{"formula": "KFeTe2", "sg": "No. 15", "case": "point defect Cd_{Fe}, biaxial ε_∥ = +3% on (010), doping level 1/8", "xc": "DFT-PBEsol", "remark": "doubtful: the moment doesn't fit the electron count, so bands are partly filled on this k-mesh", "total spin moment m_s of the cell [μB]": 4.748, "largest on-site spin moment [μB]": 3.066}
{"formula": "SnGe2", "sg": "No. 187", "case": "neutral point defect Ge_{i}, periodic cell with 36 atoms", "xc": "HSE06+D3(BJ)", "remark": "doubtful", "total spin moment m_s of the cell [μB]": 0.482, "largest on-site spin moment [μB]": 0.033}
{"formula": "3R-gallium(II) selenide", "case": "neutral point defect Ga_{Se} (site 1 of 2), periodic cell with 28 atoms", "xc": "PBE+D3", "total spin moment m_s of the cell [μB]": 1, "largest on-site spin moment [μB]": 0.272}
{"formula": "WMo3S5Se3", "sg": "Pm", "case": "Bi substituting for Se (next to 3 Mo), 1 in 6", "xc": "HSEsol", "remark": "doubtful", "total spin moment m_s of the cell [μB]": 0.500, "largest on-site spin moment [μB]": 0.097}